Simulation summary

1. amorphous InGaZnO4, Ga atom (bonded to 5 O; 3.56 Å from the defect) at an O vacancy (charge +2; the missing O was bonded to 1 In, 1 Ga and 2 Zn; nearest metals Ga at 2.0 Å, Zn at 2.1 Å, Zn at 2.2 Å, In at 2.4 Å and Ga at 3.5 Å): r2SCAN meta-GGA (remark: not checked against measurements; a learned potential made the glass; without the cell's charged background, about 0.2 eV higher per unit of positive charge; with the core hole its sign may differ) initial-state Ga 1s binding-energy shift (relative to its element's mean in the defect-free film) -0.20 eV, initial-state Ga 1s binding-energy shift (relative to the same atom without the defect) -0.04 eV